When a Zn atom (bonded to 4 O at 1.93 to 2.02 Å) (the higher in coupling of 2 such) in amorphous ternary oxide containing indium and zinc in a mole ratio of 1 to 1 (melt-quench model no. 1, without defects) is calculated with HSE06 on r2SCAN geometries (remark: such values missed their lab check; a learned potential made the glass), the nuclear quadrupole coupling constant C_Q of ⁶⁷Zn is 16.3 MHz.

We ran r2SCAN on HSE06 geometries on a phosphorus substitutional on aluminum in 2H-AlN (-3 charge state, S = 1/2, symmetry close to C1) (remark: this charge is never the stable one) and found that its total aluminum spin population is 0.14 electrons, its total nitrogen spin population is 0.36 electrons and its total phosphorus spin population is 0.50 electrons.